Simulation summary

We ran r2SCAN on Tb2Cu2Te (space group P-6m2, #187) and found that its volume is 23.2 Å³ per atom. We ran r2SCAN+rVV10 on Ca(NH2)2 (space group I41/amd, #141) and found that its volume is 9.6 Å³ per atom. We ran r2SCAN+rVV10 on luzonite Ga0.75Al0.25As (space group P-43m, #215) and found that its volume is 22.6 Å³ per atom. When Zn2BeS3 (space group Imm2, #44) is calculated with r2SCAN+rVV10, the volume is 17.5 Å³ per atom.